Calculated properties

HSE06 run on cubic Ca2NiO4 (No. 227) finished: calculated electronic band gap = 0.00 eV
r2SCAN run on zircon ScVO4 (110), 12.0 Å slab finished: ionization potential (IP) = 8.07 eV
HSE06+BSE run on cubic SnC2N4 (No. 224) finished: median ħω of optical transitions = 5.451 eV
r2SCAN run on orthorhombic Cu2FeSiSe4 (No. 42), neutral vacancy on the Se sublattice (site 1 of 2), pure-element reservoirs, 32-atom supercell finished: defect formation enthalpy ΔH_f = 3.17 eV
r2SCAN run on Pd8Al (I4/mmm), (001) surface, 7.7 Å film finished: average nearest-neighbor distance = 2.632 Å, distance between the top and bottom atomic planes of the slab = 5.827 Å, smallest interatomic separation = 2.576 Å
SOGGA run on tetragonal ordered Y2Hf0.5Ti0.5IrSi2 (No. 121) (remark: doubtful: it includes the strain energy of another functional's geometry) finished: enthalpy of formation = -0.90 eV/atom
PBEsol run on monoclinic ordered PbCdS1.5Te0.5 (010) (No. 8), 6.1 Å slab finished: ionization potential (IP) = 5.07 eV
WC run on Nb2Si3C5 (P3m1) finished: DOS within ~0.4 eV of E_F = 0.347 states/eV per atom
GW (G₀W₀@r2SCAN) run on triclinic RbMnI3 (No. 2), Br dopant on an I site (4-fold site), substituted fraction x = 1/18 finished: calculated largest gap near E_F = 5.283 eV, calculated E_gap (HOMO-LUMO) = 5.283 eV
r2SCAN+D3(BJ) run on orthorhombic InGaAlP3 (110) (No. 36), 3.9 Å slab finished: electron affinity = 3.35 eV
PBEsol+DMFT run on MnNi6Sb (P-6m2), Pt substituting for Ni (site 2 of 2), 1 in 18 (remark: not the ground state) finished: largest screened d-shell local moment in the paramagnetic phase = 3.677 μ_B, maximum equal-time d-shell moment = 3.809 μ_B
r2SCAN run on rhombohedral HfTaNb2C4 (11-20) (No. 160), 4.8 Å slab finished: surface energy γ = 3.61 J/m2
MACE-MPA-0 (machine-learned potential) run on LaRuSbO6 (P312), (11-20) surface, 7.9 Å film finished: surface energy γ = 1.07 J/m2
PBEsol run on tetragonal LiTlSe2 (110) (No. 122), 6.3 Å slab finished: calculated electronic band gap = 1.23 eV
rev-vdW-DF2 run on Sc4TeSe3Cl4 (Fmm2) finished: alloy formation enthalpy from the Pmmn parent compounds ScSeCl and ScTeCl = 10.57 meV/atom
r2SCAN+rVV10 run on monoclinic In5GaP3As3 (No. 6), Cd dopant on an In site (site 2 of 5), substituted fraction x = 1/10 finished: ΔE_sub = 0.96 eV
PET-OMat-S (machine-learned potential) run on tetragonal Sr2Mg5In3 (No. 115), neutral In antisite on the Mg site (site 4 of 4), pure-element reservoirs, 30-atom supercell finished: defect formation enthalpy ΔH_f = -0.64 eV
rev-vdW-DF2 run on tetragonal La5SnTe4 (No. 87), Y dopant on a La site (next to 1 Sn and 5 Te), substituted fraction x = 1/15 finished: DOS within ~0.4 eV of E_F = 0.501 states/eV per atom
r2SCAN+rVV10 run on monoclinic NiAg4Al5 (No. 6), In dopant on an Al site (site 1 of 5), substituted fraction x = 1/20 finished: ΔE_sub = 0.43 eV
BLYP run on rhombohedral GeSi6C (11-20) (No. 160), 9.2 Å slab (remark: doubtful: it includes the strain energy of another functional's geometry) finished: surface energy γ = 1.04 J/m2
AM05 run on wolframite-type MgWO4 (No. 13), Au dopant on a Mg site, substituted fraction x = 1/4 (remark: doubtful: it includes the strain energy of another functional's geometry) finished: ΔE_sub = 7.62 eV
r2SCAN run on cubic SrLaCoH6 (110) (No. 216), 5.1 Å slab (remark: doubtful) finished: work function φ = 2.86 eV
r2SCAN run on InGaAl3N5 (Cm) finished: length of lattice vector a = 10.59 Å, b = 3.187 Å, c lattice constant = 7.841 Å
r2SCAN+rVV10 run on monoclinic Pb2CoWO6 (No. 12), Ga dopant on a Co site, substituted fraction x = 1/4 (remark: not the ground state; doubtful: the run may have ended in a false, metastable or unconverged electronic or spin state) finished: max. atomic spin moment m_s = 2.552 μ_B
r2SCAN+rVV10 run on triclinic Fe3Al2Si3 (No. 2), Ta dopant on an Al site (13-fold site), substituted fraction x = 1/8 (remark: doubtful: it includes the strain energy of another functional's geometry) finished: ΔE_sub = 1.43 eV
HSE06@PBE run on GeSiO4 (P-421m), (001) surface, 5.6 Å film finished: calculated electronic band gap = 4.92 eV
PBEsol run on SrPt3P (C2/m), Ba substituting for Sr, 1 in 6 finished: DOS within ~0.4 eV of E_F = 0.378 states/eV per atom
rev-vdW-DF2 run on cubic AuNiSb (No. 216) finished: DOS within ~0.4 eV of E_F = 0.560 states/eV per atom
r2SCAN run on tetragonal TiVMoCo (110) (No. 99), 10.6 Å slab finished: calculated electronic band gap = 0.00 eV
PBEsol run on tetragonal Cu8Al (100) (No. 139), 7.6 Å slab (remark: doubtful) finished: DOS within ~0.2 eV of E_F = 0.290 states/eV per atom
HSE06 run on cubic MgCuP (110) (No. 216), 8.2 Å slab finished: calculated lowest direct band-gap energy E_dir = 1.149 eV
r2SCAN run on tetragonal Co2HfSi2 (No. 139), In dopant on a Hf site, substituted fraction x = 1/5 finished: length of lattice vector a = 3.730 Å, c lattice constant = 9.502 Å, average distance from the dopant site to its 16 nearest neighbors = 2.954 Å, relative change in volume per atom = 1.145 %